Calculated properties

| Crystal | Symmetry | Method | Result |
|---|---|---|---|
| Fe14IrZn | Cmmm | r2SCAN | NN Fe–Fe separation 2.45 angstrom; shortest Fe–Ir bond length 2.51 angstrom; shortest Fe–Zn bond length 2.51 angstrom |
| CoFe₃Si₄ | R3 | r2SCAN | shortest Co–Si bond length 2.26 angstrom; shortest Fe–Si bond length 2.27 angstrom |
| Ga₂Ni₃S₂ | R3̄m | r2SCAN | shortest Ni–S bond length 2.14 angstrom; shortest Ni–Ga bond length 2.59 angstrom |
| Mo₄TaV₅ | P4/mmm | r2SCAN | shortest V–Mo bond length 2.62 angstrom; shortest Ta–V bond length 2.74 angstrom |